DFT results

formula; system; theory; remark; energy relative to AbA BccB stacking [meV per unit cell]; interlayer spacing between the facing atomic planes [Å]
parallel bilayer of GaS on H-MoTe2 midway between AbA BccB and AbA CaaC stacking; bottom-up stacking notation, uppercase anions, strained into a commensurate 1×1 cell; optB86b-vdW; "not checked against measurements; sensitive to the choice of valence shells"; 21.12; 3.437